Calculated properties

When solid In(iPr-amd)2Cl (2 formula units per primitive cell of the C2/c molecular crystal) is calculated with rev-vdW-DF2 (remark: this method missed its lab check on differences between like compounds; probably too high, as the crystal has no thermal expansion or disorder), the ΔS_sub(298 K, 1 bar) is 266 J/(mol K). We ran rev-vdW-DF2 on bulk solid Si2I6 (molecular solid, R-3, 1 f.u. per primitive cell) (remark: this method missed its lab check on differences between like compounds; probably too high, as the crystal has no thermal expansion or disorder) and found that its ΔS_sub(298 K, 1 bar) is 196 J/(mol K). We ran rev-vdW-DF2 on the sublimation 1/2 Zn2(C8H18NO)2(Et)2(s) → ZnC10H23NO(g) (C8H18NO has SMILES CC(CC(C)(C)[O-])N(C)C) (molecular solid, P-1, 1 f.u. per primitive cell) (remark: this method missed its lab check on differences between like compounds; probably too high, as the crystal has no thermal expansion or disorder) and found that its ΔS_sub(298 K, 1 bar) is 241 J/(mol K). We ran rev-vdW-DF2 on the formation of one gas-phase Al2Cl6 molecule from 2 formula units of solid AlCl3 (sheet structure in C2/m, primitive cell of 2 formula units) (remark: this method missed its lab check on differences between like compounds; probably too high, as the crystal has no thermal expansion or disorder) and found that its ΔS_sub(298 K, 1 bar) is 257 J/(mol K).